| compound | space group | system | theory | remark | result |
|---|---|---|---|---|---|
| AgCaSb | #216 | - | PET-OMAD-S (machine-learned potential) | - | G_Hill 27.94 GPa; E_VRH 70.86 GPa; elastic stiffness c11 79.50 GPa; elastic stiffness c12 36.65 GPa; elastic stiffness c44 33.37 GPa; Poisson's ratio ν_H in the Hill approximation 0.268 |
| InLaSe2 | #4 | - | DFT-r2SCAN | - | formation energy -1.56 eV atom⁻¹ |
| Ag2S2SeSiTeZn | #1 | - | DFT (LDA) | - | conduction-band effective mass 0.11 m_e |
| Ga5AlN6 | C222 | - | DFT-PBEsol | - | volume per atom 11.2 Å³/atom |
| ordered MgSiP1.5As0.5 | #5 | - | DFT-PBEsol | - | formation energy -0.38 eV atom⁻¹ |
| GeHg3Se4 | #5 | - | rVV10 | - | D_calc 7.180 g/cm³; nearest-neighbor distance averaged over all atoms 2.604 angstrom; length of lattice vector a 11.25 angstrom; unit-cell parameter b 6.557 angstrom; lattice parameter c 7.557 angstrom; conventional unit-cell parameter β 124.8 ° |
| AsCoO4 | #12 | (100) biaxial strain, ε = -2.4% | HSE06+D3(BJ) | without LO-TO splitting | highest-frequency Γ mode without LO–TO splitting 763 cm^-1 |
| layered LiNbO2 | - | (10-10) biaxial strain, ε = +1% | HISS | without LO-TO splitting | highest-frequency Γ mode without LO–TO splitting 750 cm^-1 |
| MgGaP | P4/nmm | - | SevenNet-l3i5 (machine-learned potential) | - | volume per atom 19.3 Å³/atom |
| Mn | #166 | (0001) biaxial strain, ε = +1% | DFT-PBEsol | - | DOS near E_F (about ±0.2 eV) 1.420 states/eV per atom; average band velocity magnitude at E_F 2.863 10⁵ m/s; elastic strain energy 3.858 meV/atom; average in-plane stress (σ_xx + σ_yy)/2 (tensile > 0) 5.867 GPa |
| BCNb2 | #38 | with the lattice vectors of V2BC | DFT-r2SCAN | - | nearest-neighbor distance averaged over all atoms 1.952 angstrom; average nearest-neighbor distance at the 7-coordinate Nb site 2.220 angstrom |
| Lu2PRu | #38 | - | BEEF-vdW | - | DOS near E_F (about ±0.2 eV) 0.523 states/eV per atom; average band velocity magnitude at E_F 3.398 10⁵ m/s |
| In2Al2AsBi3 | R3m | - | PET-MAD-S 1.6 (machine-learned potential) | - | elastic stiffness c44 20.16 GPa; Poisson's ratio ν_H in the Hill approximation 0.283; aggregate compressional wave velocity V_P 3.438 km s⁻¹; polycrystalline transverse sound velocity 1.890 km s⁻¹; Debye temperature (elastic) 196.2 K |
| Mo2Si | #164 | - | DFT-r2SCAN | - | DOS near E_F (about ±0.2 eV) 0.601 states/eV per atom; average band velocity magnitude at E_F 5.838 10⁵ m/s; intraband plasma frequency ω_p (isotropic average) 6.762 eV; bare in-plane plasma frequency ω_p,ab 6.211 eV; Drude plasma energy ħω_p along the c axis 7.748 eV; bulk resistivity × MFP, directional mean 7.721 10⁻¹⁶ Ω m² |
| Mg2Zn2S3Te | Cmmm | - | DFT-HSE06 | - | calculated band gap 0.00 eV |
| Heusler InPd2Sc | - | - | LAK | - | DOS near E_F (about ±0.2 eV) 0.497 states/eV per atom; average band velocity magnitude at E_F 6.725 10⁵ m/s |
| K2AgSbO4 | I-4 | - | DFT-r2SCAN | - | volume per atom 18.2 Å³/atom |
| D022 Al3V | #139 | - | WC | - | calculated band gap 0.00 eV |
| Hg2PbSe5Zn2 | #119 | - | HSEsol | - | volume per atom 27.5 Å³/atom |
| CHf6NO | #149 | uniaxially strained by -4.5% along [1-100], zero transverse strain | PET-OMAD-S (machine-learned potential) | - | min. optical phonon freq. at Γ (imag. as negative) 97.53 cm^-1 |
| BeTa | #63 | - | DFT-PBEsol | - | resistivity ρ at 300 K 24.8 μΩ cm |
| ordered AgGaTe0.5S1.5 | #5 | - | B1WC | - | calculated band gap 1.79 eV |
| PdAl2 | I4/mmm | - | PBEsol+DMFT | - | maximum PM-phase persistent d-shell moment 0.014 μB; largest equal-time local magnetic moment of any d shell 0.736 μB; effective mass enhancement 1.007 |
| Ba2S3 | #36 | - | DFT-PBEsol | - | mean clamped-ion dielectric constant 6.295; direction-averaged n(0) 2.509 |